Relaxed structures from a DFT study of an ordered monolayer of the amine C10H6F17N (R-NH2 → RNH2*, R = 1H,1H,2H,2H-perfluorodecyl) on bare rutile TiO2(110)

They can include metastable forms, forms that only their symmetry keeps from distorting, and reference structures, such as a clean host or a free molecule. Many lattices were held, and may come from another functional. Learned potentials proposed many of the starting structures, and made any amorphous part.

A slab (20 C, 34 F, 22 H, 2 N, 65 O and 30 Ti atoms), relaxed in rev-vdW-DF2 with the first 45 atoms held:
173
Lattice="3.3121 10.4601 0 -8.5913 1.7433 0 0 0 42" pbc="T T F"
H -7.898 2.247 1
H -5.517 3.991 1
H -3.136 5.734 1
H -0.756 7.477 1
H 1.625 9.221 1
H -4.771 1.511 1.433
O -6.107 3.325 1.391
H -2.391 3.255 1.433
H -0.01 4.998 1.433
O -3.727 5.068 1.391
O -1.346 6.812 1.391
H -6.221 8.485 1.433
O 1.035 8.555 1.391
H -3.84 10.228 1.433
O -5.176 12.042 1.391
O -4.296 0.872 2.001
O -1.915 2.615 2.001
O 0.466 4.358 2.001
O -5.745 7.845 2.001
O -3.364 9.588 2.001
Ti 0 0 3.27
O -6.651 1.591 3.27
Ti -3.105 1.743 3.27
O 0.441 1.895 3.27
O -4.271 3.335 3.27
Ti -6.211 3.487 3.27
Ti -0.725 3.487 3.27
O -1.89 5.078 3.27
Ti -3.83 5.23 3.27
Ti 1.656 5.23 3.27
O -5.77 5.382 3.27
O 0.491 6.821 3.27
Ti -1.449 6.973 3.27
O -3.389 7.125 3.27
Ti -4.555 8.717 3.27
Ti 0.931 8.717 3.27
O -1.008 8.869 3.27
O -5.72 10.308 3.27
Ti -2.174 10.46 3.27
O 1.372 10.612 3.27
O -4.296 0.872 4.538
O -1.915 2.615 4.538
O 0.466 4.358 4.538
O -5.745 7.845 4.538
O -3.364 9.588 4.538
O -8.544 1.744 5.313
O -6.192 3.467 5.327
O -3.807 5.212 5.323
O -1.42 6.96 5.321
O 0.936 8.686 5.311
Ti 2.151 9.573 6.412
O -2.331 0.692 6.544
Ti -5.003 4.33 6.5
Ti -2.601 6.096 6.503
Ti -0.26 7.806 6.545
O 0.051 2.439 6.567
Ti -7.344 2.616 6.557
O -3.846 2.769 6.592
O -1.468 4.509 6.593
O -6.16 5.927 6.565
O 0.915 6.255 6.599
O -3.78 7.669 6.56
O -1.398 9.412 6.571
O -5.296 9.743 6.576
O -2.919 11.483 6.599
Ti -1.892 2.595 6.691
Ti 0.488 4.336 6.695
Ti -5.723 7.825 6.697
Ti -3.348 9.571 6.698
Ti -0.956 11.308 6.692
O -6.2 3.485 7.913
O -3.823 5.238 7.858
O -1.441 6.969 7.897
O 0.968 8.727 7.852
O 3.299 10.455 7.862
O -1.881 2.564 8.566
O 0.502 4.32 8.572
O -5.709 7.819 8.573
O -3.348 9.547 8.572
O -0.948 11.304 8.565
Ti -3.785 5.208 9.643
Ti 0.98 8.693 9.638
Ti -5.265 12.197 9.654
Ti -6.176 3.494 9.83
Ti -1.423 6.997 9.82
O -6.688 1.57 9.952
Ti -3.076 1.709 10.037
O 0.462 1.827 10.045
O -4.253 3.357 9.965
Ti -0.709 3.466 10.034
O -1.902 5.074 9.954
O -5.706 5.342 10.032
O 0.519 6.848 9.95
Ti -6.919 6.954 10.025
O -3.36 7.055 10.042
O -0.932 8.846 9.978
O -5.716 10.328 10.016
Ti -2.169 10.452 10.015
O 1.411 10.549 10.05
Ti -4.539 8.698 10.064
O -4.32 0.891 11.14
O -1.924 2.637 11.133
O 0.472 4.359 11.147
O -3.313 9.546 11.149
O -5.743 7.826 11.152
H -6.125 2.199 12.131
N -6.175 3.226 12.112
N -1.361 6.85 12.073
H -1.487 5.837 12.192
H -0.109 9.332 12.186
H -7.112 3.492 12.44
H -2.227 7.294 12.405
H -5.309 5.87 12.507
H 0.709 6.916 12.473
H -4.157 3.596 12.568
C -0.226 7.263 12.937
C -5.14 3.74 13.043
F -1.717 0.791 13.099
C -0.222 8.779 13.132
C -5.384 5.211 13.389
F 2.111 8.738 13.588
H -1.177 9.118 13.565
F -4.086 7.927 13.718
H -6.394 5.352 13.807
F -3.089 5.467 13.949
H -0.314 6.772 13.921
H -5.143 3.14 13.969
C 0.893 9.196 14.06
C 1.015 10.744 14.23
F -3.558 0.811 14.357
C -4.381 5.672 14.422
F 0.088 2.424 14.674
F -2.047 3.006 14.821
C -4.501 7.183 14.797
F -5.82 7.457 15.029
F 0.714 8.643 15.316
F -2.714 9.722 15.342
C -1.45 0.757 15.448
C -1.06 2.283 15.416
F 3.02 10.499 15.474
F -4.49 4.935 15.586
F -0.364 4.98 15.815
F -2.379 7.187 15.878
C -3.661 7.638 16.038
F -4.838 9.714 15.995
C -3.606 9.194 16.24
F -2.152 0.51 16.592
F -7.255 5.637 16.743
F -6.733 1.43 16.942
C -0.811 2.867 16.852
C 0.012 4.201 16.875
F -4.195 7.08 17.163
F -1.372 11.153 17.347
F -2.029 3.095 17.424
F 1.121 6.844 17.35
F -0.128 1.944 17.591
C -3.171 9.624 17.688
C -2.667 11.111 17.771
F -1.397 5.659 18.129
F -2.164 8.806 18.112
C -0.194 5.024 18.194
F -5.454 3.445 18.408
C 0.904 6.105 18.461
F -4.244 9.475 18.518
F -6.529 7.27 18.842
C -6.06 1.262 19.21
F -0.197 4.169 19.26
F -3.892 2.275 19.428
C -5.21 2.561 19.405
F -7.359 1.572 19.483
F 0.484 6.923 19.452
F -2.308 10.799 20.117
F -5.547 3.13 20.583
